DFT results

crystal  space group  system  experimental value  functional  remark  electron effective mass [m_e]
MgCd2Zn5S8  P3m1  -  -  GGA-PBEsol  -  0.16
Zn₄Mg₃O₇  No. 160  biaxially strained by -1% in the (11-20) plane  -  GGA-PBE  -  0.24
barium iron tantalate  No. 225  -  -  GGA-PBEsol  doubtful: the gap is so narrow that the bands may be inverted  0.67
SnHf₃O₈  No. 38  -  -  LDA  -  0.53
NbScSr₂O₆  No. 123  -  -  GGA-PBEsol  -  0.42
Ta₂AlLaO₈  No. 5  biaxially strained by -1% in the (100) plane  -  GGA-PBE  -  0.87
Zr₂S₃Se  No. 164  -  -  LDA  doubtful: the gap is so narrow that the bands may be inverted  0.53
AgLiCl₂  No. 166  uniaxial strain ε = -3% along [0001]  -  r2SCAN+rVV10  -  0.40
AuBr  P42/ncm  -0.75% uniaxial strain along [100]  -  PBE+D3(BJ)  -  0.67
GeHfO4  P21  -  -  GGA-PBE  -  0.74
BaO₆BrCl  No. 9  biaxially strained by +0.8% in the (010) plane  -  PBE+D3  doubtful  1.75
La2ScAlO6  P-6m2  -  -  GGA-PBE  -  1.04
SrC₂N₂S₂  No. 15  (001) plane strained biaxially by -3%, remaining dimensions unchanged  -  r²SCAN  doubtful  1.40
Nb₂AgLiO₆  No. 146  biaxially strained by +3.6% in the (0001) plane  -  GGA-PBE  doubtful  2.10
sodium aurate  No. 12  -  -  GGA-PBE  -  0.69
Ca2TiPbO6  P4/mmm  -  -  TPSS  -  0.22
SnZrO₄  No. 65  -  -  GGA-PBEsol  -  0.37
Al₂YScN₄  No. 6  -  -  GGA-PBEsol  -  0.28
PbMg5S3Se3  Cm  at 4 GPa  -  MS2  -  0.88
TiO2  P3221  +1.6% uniaxial strain along [1-100], other dimensions held  unstrained TiO2 (anatase, I41/amd): electron mass 1 m_e (approximate)  GLLB-SC  -  1.42
Ca2ZrTiO6  P4mm  -  -  GGA-PBE  -  0.79
BePbS₂  No. 156  -  -  mBJ  -  0.65
GaScN₂  No. 156  shear strain of +3.6% between the [11-20] and [0001] directions  -  GGA-PBE  -  0.27
PZT 50/50  No. 123  -  -  r²SCAN  doubtful  0.82